Formula	Symmetry	Case	Theory	Remark	Result
ZrAuGa	Pnma	(110) surface, 3.4 Å film	r2SCAN meta-GGA	-	work function 4.11 eV
Ge6 Hf5 Mo5	P321, no. 150	neutral hafnium vacancy (15-fold site), 32 atoms per supercell, pure elements as reference	HSE06 hybrid DFT	doubtful: it includes the strain energy of another functional's geometry	defect formation energy 2.67 eV
CuPt-ordered In2PAs	R3m	(11-20) surface, 8.5 Å film	DFT-LDA	doubtful: it includes the strain energy of another functional's geometry	surface energy 0.68 J/m²
fluorite-type PtSn2	Fm-3m, no. 225	tungsten replacing tin, 1 out of 16	r2SCAN meta-GGA	-	density of states within about 0.4 eV of the Fermi level 0.410 states/eV per atom
Mo8 Nb1 Ta2 (001) surface	C2/m, no. 12	20.5 Å thick film	r2SCAN meta-GGA	-	density of states within about 0.2 eV of the Fermi level 0.603 states/eV per atom
rock-salt CdS	-	vanadium replacing cadmium, with 12.5% vanadium	HSE06 hybrid DFT	-	calculated gap between filled and empty levels 0.812 eV; net spin moment of the cell 3 μB; largest spin moment on one atom 2.698 μB
Mn2 Ta3 W1 (101) surface	P4/mmm, no. 123	11.7 Å thick film	SOGGA	doubtful: the result may owe much to the strain of another method's geometry	net moment 0.29 μB per atom
Ag2 Au5 (001) surface	C2/c, no. 15	3.7 Å thick film	r²SCAN+SOC	-	work function 4.68 eV
Ag1 Mg5 Zn2	I4/mcm, no. 140	cadmium replacing zinc, with 25% cadmium	DFT (PBEsol)	-	density of states within about 0.4 eV of the Fermi level 0.333 states/eV per atom
BaAg2SiSe2Te2	C2	-	optB88-vdW	-	calculated widest gap near the Fermi level 0.409 eV; calculated gap between filled and empty levels 0.409 eV
S1 Sc1 Se1 (100) surface	P-1, no. 2	7.4 Å thick film	DFT (PBEsol)	-	surface energy 0.67 J/m²
S6 Sn2 V1	R-3, no. 148	two-dimensional crystal, 2 layers thick	HSE06+D3(BJ)	-	calculated band gap 0.00 eV
Au1 Pd3 Sn6 (11-20) surface	R-3m, no. 166	6.6 Å thick film	DFT (PBEsol)	-	surface energy 0.81 J/m²
Al2 Nb1 Rh1	-	(110)-oriented film, thickness: approx. 8 Å, indexing: ordered cell	MS-B86bl	-	work function 4.26 eV
Pt2 Se10 Sn2 Ti1	P3m1, no. 156	-	HSE06 hybrid DFT	-	calculated gap between filled and empty levels 0.040 eV
Sc2 Y1 Zn1	P4mm, no. 99	neutral hydrogen in an interstitial position, 32 atoms per supercell	HSE06 hybrid DFT	-	density of states within about 0.4 eV of the Fermi level 0.920 states/eV per atom
Ba2 La1 O3 Ru1 S3	Fmm2, no. 42	-	HSE06 hybrid DFT	doubtful: it includes the strain energy of another functional's geometry	energy of mixing from Ba2LaRuO6 and Ba2LaRuS6 in the Fm-3m structure 55.89 meV/atom
C3NH5Br	P-1, no. 2	two-dimensional crystal, thickness 1 layer	HSE06+D3	-	calculated band gap 5.00 eV
C4 Hf1 N1 Zr4 (001) surface	I4/mmm, no. 139	11.6 Å thick film	r²SCAN+D3(BJ)+SOC	doubtful: it includes the strain energy of another functional's geometry	surface energy 2.19 J/m²
Ag1 Ga2 La8 (010) surface	C2/m, no. 12	7.7 Å thick film	vdW-DF2	-	work function 2.49 eV
Pt1 S3 Se7 Sn4	Cm, no. 8	two-dimensional crystal, thickness 1 layer	rev-vdW-DF2	-	mean electron mass 0.44 electron masses
Nb2 Pt1 S8 Sn1	Pm, no. 6	two-dimensional crystal, 2 layers thick	rVV10	-	work function 5.94 eV
Cl5 Cs2 In1	I4mm, no. 107	-	PET-OMat-S+D3(BJ) (machine-learned potential)	-	elastic constant C44 5.22 GPa; Poisson's ratio (Hill average) 0.319; longitudinal speed of sound in a polycrystal 2.289 km/s; transverse speed of sound in a polycrystal 1.181 km/s; elastic Debye temperature 119.0 K
C1 Sc5 (11-20) surface	R-3m, no. 166	8.1 Å thick film	r²SCAN+D3(BJ)	doubtful: it includes the strain energy of another functional's geometry	surface energy 1.74 J/m²
Re1 Se1 Te1 (001) surface	F-43m, no. 216	15.3 Å thick film	r²SCAN+rVV10	-	calculated band gap 0.00 eV
Li1 Se4 Ti1 V1 (010) surface	Cm, no. 8	8.7 Å thick film	MS-PBEl	doubtful: it includes the strain energy of another functional's geometry	surface energy 0.41 J/m²
Ag1 Ga9 In2	P4/mmm, no. 123	neutral gallium vacancy (site 2 of 4), 24 atoms per supercell	r2SCAN meta-GGA	-	density of states within about 0.4 eV of the Fermi level 0.377 states/eV per atom
Ta3W2Ru	P4/mmm	(110) surface, 9.0 Å film	r2SCAN meta-GGA	-	mean distance to the nearest neighbour 2.685 Å; distance between the film's outermost nuclei 6.759 Å; shortest distance between two atoms 2.570 Å
B1 Pt1 (11-20) surface	P-3m1, no. 164	6.1 Å thick film	DFT (PBEsol)	-	density of states within about 0.2 eV of the Fermi level 0.288 states/eV per atom
Pt2CuAl3	P4/mmm	-	r2SCAN meta-GGA	-	density of states within about 0.4 eV of the Fermi level 0.272 states/eV per atom
Al	P31m, no. 157	-	DFT-LDA	doubtful	density of states within about 0.4 eV of the Fermi level 0.457 states/eV per atom
As4 In5 P1	I4/mmm, no. 139	-	MS0	-	density of states within about 0.2 eV of the Fermi level 0.515 states/eV per atom